Simulation summary

Compound  Space group  System  Functional  Remark  Result
C1 W2  P$\bar{3}$1m  Zr dopant on a W site (ZrW)  r²SCAN  -  net Bader charge of zirconium 1.64 e; atomic magnetic moment of zirconium 0 μB; V$_{rel}$ 4.9 Å^3; d$_{min}$(Zr-C) 2.19 angstrom
orthorhombic Hf0.5Zr0.5O2 between W(001) electrodes  -  Zr atom (bonded to 4 O at 1.99 to 2.34 Å and 1 N at 2.11 Å; bonded to the added N; 2.3 Å into the orthorhombic Hf0.5Zr0.5O2 from the electrode's outer plane that the polarization points away from) at N on O's site (1.8 Å into the orthorhombic Hf0.5Zr0.5O2 from the electrode's outer plane that the polarization points away from) in a stack  r²SCAN  one small model of the interface  Bader charge on Zr in the ground state 2.47 e; number of extra electrons on the core-ionised atom in bands within approximately 1 eV of the Fermi level 0.77
HfZrO4  Pc  C on O's site next to La on Hf's site, polar orthorhombic phase, Hf and Zr in alternate (001) planes, charge -1, on the O site with 2 Hf at 2.12 to 2.24 Å and 2 Zr at 2.15 to 2.26 Å  r²SCAN  -  Bader effective charge of an individual Zr atom at a distance of 2.8 Å from the defect center 2.56 e; Bader effective charge of an individual O atom at a distance of 3.0 Å from the defect center -1.35 e; Bader effective charge of an individual O atom at a distance of 3.1 Å from the defect center -1.32 e; O Bader charge (mean of 2 atoms, 3.2 Å from defect centre) -1.32 e; Bader effective charge of an individual O atom at a distance of 3.3 Å from the defect center -1.33 e; Bader effective charge of an individual O atom at a distance of 3.7 Å from the defect center -1.31 e
(001)-oriented anatase TiO$_2$ after surface hydroxylation (4.7 × 10¹⁴ terminal OH groups/cm²)  -  Zr atom (bonded to 4 Cl, and to 3 O of the surface) of intact adsorbed ZrCl4, surface concentration Γ = 0.78 nm⁻²  r2SCAN on r2SCAN+rVV10 geometries  the real surface's full reconstruction is left out  Bader charge on Zr in the ground state 2.53 e; Bader charge of Zr with the core hole (hole charge included) 2.49 e; Bader electron gain ΔN of the adsorbate in response to core ionization (overestimates the transferred charge) 0.51
zirconium in place of an tungsten atom in amorphous W$_{50}$Si$_{20}$N$_{30}$  -  site-averaged  r²SCAN  a learned potential made the glass  Zr Bader charge 1.72 e; Bader atomic volume of Zr 12.2 Å^3; local moment on the Zr atom 0 μB; shortest interatomic distance from Zr 2.10 angstrom
orthorhombic Hf$_{0.5}$Zr$_{0.5}$O$_2$ sandwiched between two TiN(111) electrodes with 5.6 extra O/nm²  -  Zr atom (bonded to 6 O at 2.06 to 2.34 Å and 1 H at 2.27 Å; bonded to the added H; 2.8 Å into the orthorhombic Hf0.5Zr0.5O2 from the electrode's outer plane that the polarization points away from) at H on O's site (1.2 Å outside the electrode's outer plane that the polarization points away from) in a stack  r²SCAN  one small model of the interface; the oxide has a head-to-head domain wall  Bader charge on Zr in the ground state 2.52 e
Ni3 Si1  Pm$\bar{3}$m  Zr dopant on a Si site (ZrSi)  r²SCAN  -  net Bader charge of zirconium 1.53 e; atomic magnetic moment of zirconium 0.02 μB; V$_{rel}$ 9.8 Å^3; d$_{min}$(Zr-Ni) 2.55 angstrom
monoclinic ZrO$_2$  P2$_1$/c  defect pair of a N dopant on an O site and a C dopant on an O site (NO–CO), +3 charge state, on the oxygen site with 3 zirconium neighbors between 2.05 and 2.16 Å  r²SCAN  -  Bader effective charge of an individual Zr atom at a distance of 3.0 Å from the defect center 2.65 e; Bader effective charge of an individual Zr atom at a distance of 3.1 Å from the defect center 2.65 e; O Bader charge (mean of 2 atoms, 3.2 Å from defect centre) -1.29 e; Bader effective charge of an individual O atom at a distance of 3.5 Å from the defect center -1.35 e; Bader effective charge of an individual Zr atom at a distance of 3.5 Å from the defect center 2.65 e; Bader effective charge of an individual O atom at a distance of 3.6 Å from the defect center -1.30 e
Zr atom inserted into amorphous Zr$_{41}$Si$_{11}$N$_{48}$  -  atom relaxed after insertion at the largest voids, unweighted mean over sites  r²SCAN  a learned potential made the glass  QTAIM charge of Zr at the equilibrium position 1.90 e; volume assigned to zirconium at rest by Bader partitioning of the charge density 13.6 Å^3; atomic magnetic moment of Zr at a local energy minimum 0 μB; equilibrium distance between Zr and the closest atom 2.12 angstrom
As1 B1  F$\bar{4}$3m  Zr substituting for B at the (111) coherent twin boundary, rotational twin, charge state +1  r2SCAN (VASP)  -  Bader charge on Zr at the site closest to the fault plane 1.6 e; closest zirconium–arsenic contact at the position nearest the plane of the fault 2.432 angstrom; off-site shift Δr(Zr) at the site closest to the fault 1.00 angstrom; net atomic charge of Zr from Bader analysis, far from the fault 1.6 e; shortest nearest-neighbour distance d(Zr–As) at a site remote from the fault 2.433 angstrom; Zr off-site displacement (far from the fault plane) 1.00 angstrom
one Zr atom on free-standing monolayer 1T-PtS2 with one S vacancy in the upper face  -  where it lands from above  r2SCAN+rVV10  -  Zr Bader charge 1.76 e; m$_{Hirshfeld}$(Zr) 0.00 μB; total magnetic moment 0.0 μB; d$_{min}$(Zr–Pt) 2.50 angstrom
dried non-crystalline SiO$_2$ with strained, surface-exposed Si and free OH at an areal density of 1.4 nm⁻²  -  Zr atom (bonded to 4 N, and to O of the surface) of intact adsorbed Zr(NEtMe)4, surface concentration Γ = 0.69 nm⁻²  r2SCAN on r2SCAN+rVV10 geometries  one small patch, and a learned potential made the glass; the surface is metastable, as it has a lower form; at best metastable, as a reacted form is lower  Bader charge on Zr in the ground state 2.37 e; Bader charge of Zr with the core hole (hole charge included) 2.28 e; Bader electron gain ΔN of the adsorbate in response to core ionization (overestimates the transferred charge) 0.14